{"formula": "reaction of Sn(CH₃)₃I with HI to form Sn(CH₃)₂I₂ and CH₄ in the gas phase", "xc": "ωB97X-D3(BJ)", "Sn-I distance (new bond in the first product) [Å]": 2.64, "Sn-I Mayer bond order (new bond in the first product)": 1.01, "Hirshfeld charge on the Sn in the first product [e]": 0.43, "H-C distance (new bond in the second product) [Å]": 1.10, "H-C Mayer bond order (new bond in the second product)": 1.00}